Task: estimate the DFT-r2SCAN result for Co<sub>3</sub>VSi<sub>5</sub> (#119).
Answer: D(E) averaged from about 0.4 eV below to about 0.4 eV above E<sub>F</sub> 0.343 states/eV per atom